DFT-r2SCAN run on KNaMg2Ge4O10F2 (space group C2/m) (remark: without LO-TO splitting) finished: top zone-centre optical mode = 905 cm-1
PET-OMat-S (machine-learned potential) run on Sr2AgAs (space group R-3m) (remark: without LO-TO splitting) finished: top zone-centre optical mode = 145 cm-1
PET-OMAD-S (machine-learned potential) run on Sn2Si3C4Ge (space group R3m), at 1.5 GPa (remark: without LO-TO splitting) finished: top zone-centre optical mode = 820 cm-1
DFT-PBEsol run on K3MgCdBiO6 (space group C2) (remark: without LO-TO splitting) finished: top zone-centre optical mode = 512 cm-1
r2SCAN+rVV10 run on ZnWSe4 (space group C2/c) (remark: without LO-TO splitting) finished: top zone-centre optical mode = 280 cm-1
rVV10 run on Ti2WMoS2Se6 (space group Pmm2), +2% (010) biaxial strain (remark: without LO-TO splitting) finished: top zone-centre optical mode = 358 cm-1
DFT-r2SCAN run on Cu2MnGeS2Te2 (space group Fmm2) (remark: without LO-TO splitting) finished: top zone-centre optical mode = 310 cm-1
DFT-PBEsol run on LaCuTe (space group P-6m2) (remark: without LO-TO splitting) finished: top zone-centre optical mode = 203 cm-1
MACE-MPA-0 (machine-learned potential) run on Ta2Cu3IrAl2 (space group P4mm) (remark: without LO-TO splitting) finished: top zone-centre optical mode = 289 cm-1
PET-OMAD-S (machine-learned potential) run on CsCl-type YRh (remark: without LO-TO splitting) finished: top zone-centre optical mode = 148 cm-1
DFT-PBEsol run on Ba3TaN3 (space group Cmcm) (remark: without LO-TO splitting) finished: top zone-centre optical mode = 765 cm-1
DFT-HSE06 run on TiBiS2 (space group P-6m2), +1.8% shear deformation between [11-20] and [0001] (remark: without LO-TO splitting) finished: top zone-centre optical mode = 408 cm-1
r2SCAN+D3(BJ) run on TiSSe (space group P3m1) (remark: without LO-TO splitting) finished: top zone-centre optical mode = 381 cm-1
PET-MAD-S 1.6 (machine-learned potential) run on hexagonal close-packed titanium (remark: without LO-TO splitting) finished: top zone-centre optical mode = 192 cm-1
BEEF-vdW run on MoNi5 (space group P-62m) (remark: without LO-TO splitting) finished: top zone-centre optical mode = 278 cm-1
PET-OMat-S (machine-learned potential) run on CaNb2Ru3 (space group P4/mmm) (remark: without LO-TO splitting) finished: top zone-centre optical mode = 261 cm-1
DFT-PBEsol run on Ag2SiSTe2 (space group Cmc21) (remark: without LO-TO splitting) finished: top zone-centre optical mode = 420 cm-1
DFT-PBEsol run on magnesium orthovanadate (space group Cmce) (remark: without LO-TO splitting) finished: top zone-centre optical mode = 911 cm-1
DFT-HSE06 run on ordered In0.75Ga0.25Bi (space group P-4m2) (remark: without LO-TO splitting) finished: top zone-centre optical mode = 181 cm-1
DFT-PBEsol run on CaLaAgS3 (space group P2_1/m) (remark: without LO-TO splitting) finished: top zone-centre optical mode = 289 cm-1
DFT-r2SCAN run on α-zinc pyrovanadate, +3% (001) biaxial strain (remark: without LO-TO splitting) finished: top zone-centre optical mode = 966 cm-1
SevenNet-l3i5 (machine-learned potential) run on BaLaZn2Si2 (space group P-3m1) (remark: without LO-TO splitting) finished: top zone-centre optical mode = 247 cm-1
DFT-r2SCAN run on epsilon-iron, +1.5% shear deformation between [0001] and [1-100] (remark: without LO-TO splitting) finished: top zone-centre optical mode = 339 cm-1
PBE0 run on MgCd2HgTe4 (space group Pm), at 6 GPa (remark: without LO-TO splitting) finished: top zone-centre optical mode = 300 cm-1